DFT results

## F-doped amorphous In-Zn-O (one F_O, In:Zn = 2:1), O site, originally CN = 4 with r(Zn–O) = 2.07, 2.10 Å and r(In–O) = 2.17, 2.32 Å
DD-PBE0 results
remark: a learned potential made the glass; not checked against measurements; one site in one model; includes a lasting rearrangement of the glass
(+/-) level's depth below the conduction band minimum: -1.26 eV

## gas-phase dissociative ionization e⁻ + ZrCl2(OiPr) → ZrCl2⁺ + OiPr + 2 e⁻
ωB97M-V//ωB97X-D3(BJ) results
remark: not checked against measurements
thermodynamic threshold energy at 0 K: 12.54 eV

## dehydrated a-SiO2 surface carrying free OH groups (1.4 per nm²) alongside strained, exposed Si atoms, N atom (in C9H24N3Zr; bonded to 2 C and Zr, and to Si of the surface) of reacted Zr(NEtMe)4 (split into C9H24N3Zr (on O and Si) and C3H8N (on Si)), adsorbed at a surface density of 0.69 × 10¹⁴ per cm²
PBEsol ΔSCF on r²SCAN+rVV10 geometries results
remark: not checked against measurements; one small patch, and a learned potential made the glass; the surface is metastable, as it has a lower form; other products may be lower
N 1s core-level shift (CLS) referenced to N bonded to 2 C and Zr in a free Zr(NMeEt)4 molecule: 1.98 eV

## gaseous diisopropylzinc (Zn(iPr)2), C atom (bonded to H, 2 C and Zn; one of 2 alike), in the isolated-molecule limit
r²SCAN ΔSCF on r²SCAN+rVV10 geometries results
remark: its lab check passed, but lacked some of these elements
C 1s core-electron binding energy (CEBE) relative to vacuum after calibration to a single measured line: 289.43 eV
ΔBE(C 1s) vs. gas-phase CH4 (reference C bonded to 4 H): -1.41 eV
initial-state C 1s chemical shift referenced to C bonded to 4 H atoms in the free CH4 molecule: 0.15 eV
final-state relaxation contribution to the C 1s chemical shift from carbon bonded to 4 hydrogen atoms in the free CH4 molecule: -1.56 eV

## α-aluminum oxide, Ir interstitial, spin state with total moment 1 μB for defect charge +2 and 0 μB for defect charge +1
HSE06 + one-dimensional multiphonon theory results
remark: other routes probably dominate; depends on where the coupling is taken; such values missed their lab check badly, and real capture can be far faster
electron trapping cross-section at 300 K, direct multiphonon mechanism, trap charge +2 before capture: 3.5e-18 cm²
electron trapping cross-section at 150 K, direct multiphonon mechanism, trap charge +2 before capture: 1.8e-18 cm²
electron trapping cross-section at 450 K, direct multiphonon mechanism, trap charge +2 before capture: 9e-18 cm²
electron trapping coefficient at 300 K via direct multiphonon emission, trap charge state +2 prior to capture: 6.6e-11 cm³/s
activation energy of the electron capture cross-section near 300 K, charge state +2: 0.05 eV

## Si3N4(0001) (β phase) covered by NH2 at 6.0 per nm² and NH at 6.0 per nm², etch step (*N)2Si(OH)2 + H2O(g) → (*N)Si(OH)3 + *NH (H2O breaking the Si-N back bond; once the site has reacted with 1 H2O; the site also has a dative bond to *NH2), 1.50 nm² supercell
HSE06-D3(BJ)//r²SCAN+rVV10 results
remark: not checked against measurements
adsorption energy before reaction (negative if bound): -0.56 eV

## anatase TiO2 with 1 Ti replaced by C in a supercell of 8 formula units, stress-free, space group P1, the ideal anatase cell's axes a ≤ b
PBEsol on r²SCAN+rVV10 geometries results
remark: not checked against measurements
mean Z*_aa(Ti): 6.21 e
⟨Z*_bb⟩ of Ti: 5.53 e
⟨Z*_cc⟩ of Ti: 5.30 e
mean Z*_aa(C): 1.94 e
⟨Z*_bb⟩ of C: 2.95 e
⟨Z*_cc⟩ of C: 3.08 e

## bare Cu(111) slab, reaction [CH3O3S]* + HfCl4 → Cl* + [CH3O3S]HfCl3* at a full inhibitor layer of methanesulfonic acid (bound by MeSO3H → CH3SO3* + ½ H2; 5.4 per nm²), surface cell area 1.48 nm²
rev-vdW-DF2//r²SCAN+rVV10 results
remark: not checked against measurements; the reference layer relaxed to a lower form
transition-state energy referenced to the reactants at infinite separation: 0.44 eV
activation energy from the adsorbed state: 1.35 eV
energy of the adsorbed products relative to the separated reactants: -1.39 eV

## tantalum (No. 229), (320) surface plane, miscut from (110), without reconstruction
RPBE on rescaled PBEsol geometries results
remark: not checked against measurements
work function φ: 4.19 eV
experiment: Ta (Im-3m): work function = 4.19 eV (thermionic)

## amorphous HfO2 with 6.7×10¹⁴ OH/cm², reaction O-H* + Hf(NMe2)4 → O-Hf(NMe2)3* + HNMe2 (Hf(NMe2)4 = tetrakis(dimethylamido)hafnium) at a full inhibitor layer of trimethoxy(propyl)silane (bound by Si(nPr)(OMe)3 + H* → SiC5H13O2* + CH4O; 2.5 per nm²), less one molecule per cell,, 1.19 nm² surface unit cell, gas-phase pressure of 10 Pa
transition-state theory on optB88-vdW//r²SCAN+rVV10 results
remark: not checked against measurements; from a constrained structure, not a true saddle; one patch of a glass that a learned potential made; the top may be a constrained point on the way into the layer; with estimated vibrations
log10 of the net rate per site in s⁻¹ at 150 °C, ignoring competing reactions: -3.6
log10 of the net rate per site in s⁻¹ at 250 °C, ignoring competing reactions: -4.4
log10 of the net rate per site in s⁻¹ at 350 °C, ignoring competing reactions: -4.9

## F⁻-induced Si-Ge bond rupture with NH4⁺ present in the Si(GeH3)(OH)2-GeH3 cluster model of SiGe in aqueous media, microsolvated by 3 additional H2O, c(preassociated etchant) = 1 mol/L, associative path
r²SCAN-D4/SMD//B3LYP-D4 results
remark: this method missed its lab check; the change with temperature is unreliable; ωB97M-V's barriers for Ge and SiGe are far above those from measured etch rates
log₁₀(k_TST/s⁻¹) per bond (80 °C, [preassociated etchant] = 1 M): 6.4

## gas-phase reaction SnCl(NH2)3 → SnCl(NH2)2 + NH2
PBE0-D3(BJ) results
d(Sn-N) to the leaving ligand in the reactant: 2.009 Å
total bond order to the leaving ligand (Wiberg-Mayer analysis): 0.85
relaxed force constant of the cleaved bond, before cleavage: 279 N/m
Σq_Bader over the atoms of the leaving ligand, reactant state: -0.50 e
ΔE_elec for dissociation into unrelaxed fragments: 327 kJ/mol